DFT results

We ran r2SCAN+rVV10 on 4H-SiC(0001) with one H per top Si atom, after an uptake of 4.1 HCl nm⁻² (periodic surface cell, 0.98 nm² in area) (remark: a rebuilt layer, which a real surface needn't reach; from a provisional projection; on the hexagonally stacked one of this polytype's two terraces) and found that its mean ICOHP in the starting surface of the carbon–silicon back bonds that remain intact, surface C subsequently bonded to 1 added H is -7.08 eV and its post-modification mean ICOHP of surviving back bonds to Si at surface C bonded to 1 added H is -7.30 eV.